DFT results

Within HSEsol, MoAl (Fd-3m) is found to have a density of states N(E) averaged over approximately EF ± 0.2 eV of 0.188 states/eV per atom.

Within DFT-PBEsol, CoNi2Zn (R-3m) is found to have a density of states N(E) averaged over approximately EF ± 0.2 eV of 1.055 states/eV per atom, an average Fermi velocity of 2.971 10⁵ m/s, a spin polarization around the Fermi energy of -55.94 %, a VRH shear modulus G of 84.09 GPa, a Young's modulus E in the Hill approximation of 221.0 GPa and a second-order elastic constant C11 of 339.5 GPa.

Within DFT (r2SCAN), a (10-10)-oriented surface of Sc6IrSb2 (P-62m) (6.6 Å slab) is found to have a density of states N(E) averaged over approximately EF ± 0.2 eV of 1.014 states/eV per atom.

Within DFT (r2SCAN), the (100) surface of Nb3Rh7 (C2/m) (6.9 Å film) is found to have a density of states N(E) averaged over approximately EF ± 0.2 eV of 0.718 states/eV per atom.

A (100) slab of Sc3SiN (approximately 9 Å thick, indexed in the ordered unit cell, with In on the outermost Sc sites) was studied in WC, where its density of states N(E) averaged over approximately EF ± 0.2 eV equals 0.526 states/eV per atom.

The (11-20) surface of CoPtNi3 (R3m) (3.9 Å film) was studied in DFT-PBEsol, where its density of states N(E) averaged over approximately EF ± 0.2 eV equals 1.555 states/eV per atom, its spin polarization around the Fermi energy equals -71.41 % and its largest on-site spin moment equals 1.983 μ_B.

A (11-20)-oriented surface of TiTaCN (R3m) (6.1 Å slab) was studied in optB88-vdW, where its density of states N(E) averaged over approximately EF ± 0.2 eV equals 0.460 states/eV per atom.

Within hybrid DFT (HSE06), a (100)-oriented surface of MgAg2Cu (I-4m2) (7.9 Å slab) is found to have a density of states N(E) averaged over approximately EF ± 0.2 eV of 0.267 states/eV per atom.

Mn2AlO6 (P-31m) was studied in r2SCAN+rVV10, where its density of states N(E) averaged over approximately EF ± 0.2 eV equals 0.534 states/eV per atom, its spin polarization around the Fermi energy equals 99.95 % and its largest on-site spin moment equals 2.444 μ_B.

Within WC, a (010)-oriented surface of Ti6O (Cmmm) (12.2 Å slab) is found to have a density of states N(E) averaged over approximately EF ± 0.2 eV of 1.157 states/eV per atom.

Within HSEsol, a (001)-oriented surface of Mo2IrNiGe2 (P-4m2) (12.6 Å slab) is found to have a density of states N(E) averaged over approximately EF ± 0.2 eV of 0.372 states/eV per atom, a spin polarization around the Fermi energy of 2.97 % and a largest on-site spin moment of 1.132 μ_B.

Within HISS, NiHfAs2 (P4/nmm) is found to have a density of states N(E) averaged over approximately EF ± 0.2 eV of 0.245 states/eV per atom.

Within DFT (r2SCAN), a (001)-oriented surface of WMo2O6 (P42/mnm) (8.1 Å slab) is found to have a density of states N(E) averaged over approximately EF ± 0.2 eV of 0.344 states/eV per atom.

A (110) film of NbRh2Al3 (about 8 Å thick (on the ordered crystal's own axes), with Cu for the outermost Al) was studied in DFT (r2SCAN), where its density of states N(E) averaged over approximately EF ± 0.2 eV equals 0.638 states/eV per atom.

Within DFT (LDA), a (11-20)-oriented surface of Ti3CoS6 (R-3) (11.5 Å slab) is found to have a density of states N(E) averaged over approximately EF ± 0.2 eV of 0.527 states/eV per atom.

Within DFT (LDA), a (001)-oriented surface of δ-chromium (12.9 Å slab) is found to have a density of states N(E) averaged over approximately EF ± 0.2 eV of 1.117 states/eV per atom.

A (10-10)-oriented surface of ScPdP (P-62m) (17.0 Å slab) was studied in DFT-PBEsol, where its density of states N(E) averaged over approximately EF ± 0.2 eV equals 0.439 states/eV per atom.

A (110) slab of Y3Au2Zn (thickness ≈ 13 Å, Ag substituted for the outermost Au) was studied in DFT-PBEsol, where its density of states N(E) averaged over approximately EF ± 0.2 eV equals 0.859 states/eV per atom.

The (100) surface of Ni3Si (I4/mmm) (5.2 Å film) was studied in DFT-PBEsol, where its density of states N(E) averaged over approximately EF ± 0.2 eV equals 1.208 states/eV per atom.

Within hybrid DFT (HSE06), a (101) film of Th2Ge (about 12 Å thick, with Zn for the outermost Ge) is found to have a density of states N(E) averaged over approximately EF ± 0.2 eV of 0.857 states/eV per atom.

Within TM, a (10-10)-oriented surface of Mg6La2Ge3 (P-62m) (7.1 Å slab) (remark: doubtful) is found to have a density of states N(E) averaged over approximately EF ± 0.2 eV of 0.405 states/eV per atom.

Within WC, a (100)-oriented surface of Ti4TaN4 (I4/m) (6.6 Å slab) is found to have a density of states N(E) averaged over approximately EF ± 0.2 eV of 0.528 states/eV per atom.

Within DFT (r2SCAN), a (110)-oriented surface of Sc2NiAl (P4/mmm) (9.1 Å slab) is found to have a density of states N(E) averaged over approximately EF ± 0.2 eV of 0.775 states/eV per atom.

A (11-20)-oriented surface of Mo2Ru3Ni (P3m1) (4.1 Å slab) was studied in r2SCAN+rVV10, where its density of states N(E) averaged over approximately EF ± 0.2 eV equals 1.105 states/eV per atom.